Calculated properties

Dy3Cr2B2C3 (space group I4/mmm) by PBE → formation energy from the elements -0.2 eV/atom
TaWTiN3 (space group P-62c) by MACE-MPA-0 (machine-learned potential) → formation energy from the elements -0.9 eV/atom
trigonal Rb2SnF6 (space group #164) by PBEsol → formation energy from the elements -2.8 eV/atom
tetragonal NiMn (space group #123) by PBEsol → formation energy from the elements -0.1 eV/atom
orthorhombic H2MnFeO4 (space group #26) by PBEsol → formation energy from the elements -1.4 eV/atom
orthorhombic Ta2Si3C2Ge3 (space group #44) by PBE → formation energy from the elements 0.3 eV/atom
hexagonal Na6GeS (space group #187) by PBE (remark: doubtful: it includes the strain energy of another functional's geometry) → formation energy from the elements -0.3 eV/atom
monoclinic ZrPd3Si3Ge (space group #6) by PBEsol → formation energy from the elements -0.5 eV/atom
stannite Cu2HgGeS4 by SevenNet-l3i5 (machine-learned potential) → formation energy from the elements -0.3 eV/atom
trigonal Ge2Sc2Te5 (space group #164) by LDA (remark: doubtful: it includes the strain energy of another functional's geometry) → formation energy from the elements -0.6 eV/atom
MoP (space group P63/mmc), started as NiAs type by PET-OMAD-S (machine-learned potential) → formation energy from the elements -0.7 eV/atom
RbSr3AsSe2 (space group P4/mmm) by AM05 → formation energy from the elements -1.2 eV/atom
monoclinic SnGe3Si2P8 (space group #6) by MACE-MPA-0 (machine-learned potential) → formation energy from the elements 0.1 eV/atom
hexagonal Mn6InSb (space group #187), spin-polarized, FM by PBE → formation energy from the elements 0.2 eV/atom
Na6S5O (space group P3) by PBEsol → formation energy from the elements -0.9 eV/atom
monoclinic Nd2Cu9Mn3As7 (space group #6) by PBE → formation energy from the elements -0.3 eV/atom
CoNi3Si2 (space group P-3m1) by LDA (remark: doubtful: it includes the strain energy of another functional's geometry) → formation energy from the elements -0.5 eV/atom
Mg2Zn2S3Se (space group P3m1) by SevenNet-l3i5 (machine-learned potential) → formation energy from the elements -1.1 eV/atom
tetragonal Hf2Ge2PI (space group #99) by PET-OMat-S (machine-learned potential) → formation energy from the elements -0.5 eV/atom
tetragonal CsYHf2O6 (space group #123) by SCAN (remark: doubtful: it includes the strain energy of another functional's geometry) → formation energy from the elements -3.5 eV/atom
ZrCl (space group R-3m) by PBE+D3(BJ) → formation energy from the elements -1.4 eV/atom [experiment: formation enthalpy -63 kcal/mol (single crystal, 298.15 K)]
tetragonal Ti2NbW3Al10 (space group #99) by PET-OMAD-S (machine-learned potential) → formation energy from the elements -0.2 eV/atom
orthorhombic CoIrAl2 (space group #51) by PET-OMat-S (machine-learned potential) → formation energy from the elements -0.6 eV/atom
tetragonal CoNiTaSi (space group #99) by PBE (remark: doubtful: it includes the strain energy of another functional's geometry) → formation energy from the elements -0.2 eV/atom
tetragonal Zn5S4Se (space group #119) by PBE (remark: doubtful: it includes the strain energy of another functional's geometry) → formation energy from the elements -0.8 eV/atom
hexagonal GeSi2C3 (space group #186) by LDA (remark: doubtful: it includes the strain energy of another functional's geometry) → formation energy from the elements 0.0 eV/atom
tetragonal Sr2HfZrO6 (space group #123) by LDA → formation energy from the elements -3.9 eV/atom
rhombohedral In4PAsSb2 (space group #160) by PBEsol → formation energy from the elements -0.1 eV/atom
hexagonal GeSiO4 (space group #186) by MACE-MPA-0+D3(BJ) (machine-learned potential) → formation energy from the elements -2.3 eV/atom
HfSn2GeO8 (space group Cmm2) by PBEsol (remark: doubtful: it includes the strain energy of another functional's geometry) → formation energy from the elements -2.2 eV/atom
InAu3O2 (space group Pmma) by WC (remark: doubtful: it includes the strain energy of another functional's geometry) → formation energy from the elements 0.0 eV/atom
ZrCoAs (space group F-43m) by LDA → formation energy from the elements -1.0 eV/atom